When a (0001) slab of Bi4In2S9 (#165) (terminated by Bi over 3 S and In, from the bulk band edges) is calculated with r2SCAN+rVV10, the IP is 4.73 eV.
When a (010) slab of Cs(NH3)OH (#14) (terminated by H over NH, from the bulk band edges) is calculated with r2SCAN+rVV10, the IP is 4.83 eV.
We ran HSE06 on a (110) slab of Ca6MoO8 (#139) (terminated by O over Ca4O2, from the bulk band edges) and found that its IP is 2.88 eV.
When a (100) slab of ZnBeS2 (#33) (terminated by ZnBeS2 over ZnBeS2, from the bulk band edges) is calculated with HSE06, the IP is 6.88 eV.
When a (111) slab of Ba5Mo2N7 (#2) (terminated by Ba over Ba, N, N, N, 2 Ba, BaN, N, N and Mo, from the bulk band edges) is calculated with r2SCAN (remark: The ionisation energy lies outside the usual range, so it may be wrong), the IP is 1.26 eV.
When a (10-10) slab of Bi3(TeO6)(BO3) (#173) (terminated by 2 O over O, from the bulk band edges) is calculated with r2SCAN, the IP is 6.91 eV.
We ran r2SCAN on a (001) slab of Rb2Zn3S4 (#72) (terminated by a half-occupied layer of Rb over 2 S, from the bulk band edges) and found that its IP is 2.78 eV.
We ran r2SCAN on the (11-1) surface of Cu2Ga2SeS3 (C2) (ending in GaS2 over Cu, from the bulk band edges) and found that its IP is 5.28 eV.
We ran r2SCAN on a (010) slab of Y2Cu2O5 (#62) (terminated by Y over 2 O, from the bulk band edges) and found that its IP is 3.50 eV.
We ran r2SCAN+rVV10 on a (011) slab of RbGd2CuSe4 (#63) (terminated by Se over Rb and Gd, from the bulk band edges) and found that its IP is 3.99 eV.
When the (101) surface of BaCaV2O7 (Pnma) (ending in half a plane of O over O, VO, O, BaVO2, half a plane of O and O, from the bulk band edges) is calculated with r2SCAN, the IP is 8.47 eV.
We ran HSE06 on the (001) surface of Sr2CdWO6 (P21/c) (ending in half a plane of Sr over O, from the bulk band edges) and found that its IP is 4.91 eV.
When a (103) slab of Li2CuO2 (#71) (terminated by Li over O, from the bulk band edges) is calculated with r2SCAN, the IP is 4.43 eV.
When the (10-11) surface of Th3N4 (R-3m) (ending in N over Th, from the bulk band edges) is calculated with r2SCAN, the IP is 2.73 eV.
We ran r2SCAN+rVV10 on a (110) slab of Cd2ZnTe2Se (#36) (terminated by ZnSe over CdTe, from the bulk band edges) and found that its IP is 5.56 eV.
We ran HSE06 on a (11-1) slab of Na4P4O8N4H4·2H2O (#15) (terminated by H (out of PONH3) over OH (out of NaO2NH2), H (out of NaO2H), O, NaO2 (out of NaO2H), NaONH (out of NaO2NH2), PH, Na, PONH2 (out of PONH3) and NaPO, from the bulk band edges) and found that its IP is 6.78 eV.
When the (0001) surface of 2H-TaSe2 (P63/mmc) (ending in Se over Ta, from the bulk band edges) is calculated with r2SCAN+rVV10, the IP is 5.69 eV.
We ran r2SCAN on the (001) surface of Cu2GaAlSe2S2 (C2) (ending in CuAlS2 over CuGaSe2, from the bulk band edges) and found that its IP is 5.38 eV.
When a (101) slab of Cu2FeSnS4 (#121) (terminated by a half-occupied layer of Sn over S, from the bulk band edges) is calculated with r2SCAN, the IP is 5.38 eV.
We ran r2SCAN+rVV10 on a (110) slab of ZnBeTe2 (#122) (terminated by Te over ZnBe, from the bulk band edges) and found that its IP is 5.42 eV.
We ran r2SCAN+U on a (001) slab of Sr2MoO4 (#61) (terminated by a half-occupied layer of O over O, Sr2Mo, O, 2 O and O, from the bulk band edges) and found that its IP is 3.85 eV.
We ran r2SCAN on a (101) slab of ZrS (#109) (terminated by S over Zr, from the bulk band edges) and found that its IP is 4.03 eV.
We ran r2SCAN on the (110) surface of K3O(NO2) (I4cm) (ending in O over K2O2N2, from the bulk band edges) and found that its IP is 2.84 eV.
We ran HSE06 on the (10-13) surface of InSiTe3 (P-31m) (ending in Te over Te, SiTe, In, Te and Te, from the bulk band edges) and found that its IP is 5.55 eV.
We ran HSE06 on the (001) surface of Si2BP (I-42d) (ending in half a plane of BP over 2 Si, from the bulk band edges) and found that its IP is 5.49 eV.
We ran HSE06 on a (0001) slab of BaMg2P2 (#164) (terminated by a half-occupied layer of Ba over P, from the bulk band edges) (remark: The ionisation energy lies outside the usual range, so it may be wrong) and found that its IP is 1.71 eV.
We ran r2SCAN on a (010) slab of NaCuZr2F11 (#2) (terminated by F over F and Zr, from the bulk band edges) and found that its IP is 7.71 eV.
We ran r2SCAN+U on a (100) slab of CsTiF4 (#129) (terminated by a half-occupied layer of CsF over F, from the bulk band edges) and found that its IP is 3.64 eV.
When the (010) surface of K3DyAs2S8 (C2/c) (ending in half a plane of K over KS2, from the bulk band edges) is calculated with HSE06 (remark: 4f levels left out), the IP is 5.21 eV.
We ran HSE06 on a (103) slab of BaMn2P2 (#139) (terminated by Mn over P, from the bulk band edges) and found that its IP is 3.87 eV.
When the (110) surface of SrAg2V4O12 (P4/nbm) (ending in half a plane of SrAg over 2 O, from the bulk band edges) is calculated with r2SCAN, the IP is 5.27 eV.
When a (001) slab of Cs2Li3I5 (#12) (terminated by a half-occupied layer of Li over I, from the bulk band edges) is calculated with HSE06, the IP is 6.75 eV.